DFT results

Within r2SCAN meta-GGA, diffusion of the pair of substitutional Cu and a vacancy on Ta sites along the (11-22) twin boundary in WC-type TaN (remark: not checked against measurements; not relaxed in its magnetic state) is found to have a segregation energy from the same defect in bulk TaN (negative if bound) of -3.47 eV.